| compound | system | theory | remark | result |
|---|---|---|---|---|
| isolated neutral Pd–Au atom pair | lowest electronic state found, relative to the separate atoms | scalar-relativistic r2SCAN | not checked against measurements | interatomic potential energy U(r) at r = 0.9 Å 448.5 eV; interatomic potential energy U(r) at r = 1 Å 279.6 eV; interatomic potential energy U(r) at r = 1.1 Å 178.0 eV; interatomic potential energy U(r) at r = 1.2 Å 114.6 eV; interatomic potential energy U(r) at r = 1.3 Å 74.18 eV; interatomic potential energy U(r) at r = 1.4 Å 47.18 eV |
| F/m-ZrO₂(001), hydroxylated, 7.5 bridging OH nm⁻² | coverage 0.93 per nm² | RPBE-D3//r2SCAN+rVV10 | not checked against measurements; a bond of the surface opens | adsorption energy (negative if bound) -2.46 eV; adsorption energy referenced to half a gas-phase F₂ molecule -1.48 eV |
| W (110), bare | inhibitor layer of HCOOH (bound by HCOOH → CHO2* + ½ H2), 1.48 nm² cell | optB88-vdW//r2SCAN+rVV10 | r2SCAN+rVV10 missed its lab check on layers' densities and losses; its electronic state is in doubt; the full layer is bonded otherwise than a lone molecule | θ_sat, until sites run out or further molecules gain over 1.8 eV less than the first 7.4 molecules per nm² |
| gas-phase dissociation SiH3(NEt2) → SiH2(NEt2) + H | - | ωB97M-V//ωB97X-D3(BJ) | not checked against measurements | D_0 3.79 eV |
| the reaction NH2* + O* → NH* + OH* on Si-terminated MnP-type RhSi(011) (axes b < a < c) | - | harmonic transition-state theory on r2SCAN+rVV10//rev-vdW-DF2 | the same calculation in rev-vdW-DF2 missed its lab check on barriers | log₁₀(k1/s⁻¹), forward step, per site with θ = 1 for each adsorbed reactant, T = 200 °C 11.0; log₁₀(k1/s⁻¹), forward step, per site with θ = 1 for each adsorbed reactant, T = 300 °C 11.4; log₁₀(k1/s⁻¹), forward step, per site with θ = 1 for each adsorbed reactant, T = 400 °C 11.6; log10 of the reverse rate coefficient in s⁻¹ per surface site at 300 °C, for unit coverages of the reacting species 13.1 |
| a-In–Ga–Zn–O with cation ratio In:Ga:Zn = 4:1:1 | O atom (bonded to 3 In; 3.38 Å from the defect) at interstitial H (charge -1; as H on metal; nearest metals In at 1.9 Å, In at 2.1 Å, In at 2.9 Å, In at 3.0 Å and Zn at 3.4 Å) | HSE06 on r2SCAN geometries | such values missed their lab check; a learned potential made the glass; usually not the lowest form at this charge | C_Q (e²qQ/h) of ¹⁷O 3.60 MHz |
| zinc-blende SiGe | Si vacancy (V(Si)), an ordered alloy, charge -2, spin 1, about C3v symmetry, nucleus: Ge with 4 Si at 2.40 to 2.42 Å, 4.12 Å from the atom with the most spin, mean of 6 alike | PBEsol on HSE06 geometries | the ground state is unsure; the isotropic part lacks core polarization | ⁷³Ge isotropic HF parameter a -3.31 MHz; anisotropic ⁷³Ge hyperfine coupling constant b (A∥ = a + 2b) -0.79 MHz |
| H at a (11-23)[1-100] STGB in hcp Ru | 1.21 solute atoms per nm² | PBEsol | the same calculation in r2SCAN missed its lab check | impurity segregation energy at its preferred segregation site, relative to its preferred site in bulk ruthenium (negative if bound) -0.25 eV |